Computed values

amorphous InGaZnO4 (cooled at 270 K/ps), In atom (bonded to 5 O at 2.07 to 2.26 Å), defect-free, quenched sample 2 by DFT-r2SCAN (remark: such values missed their lab check, which had only other elements; a learned potential made the glass) -> quadrupole coupling C_Q of ¹¹⁵In 131 MHz, field-gradient asymmetry η 0.56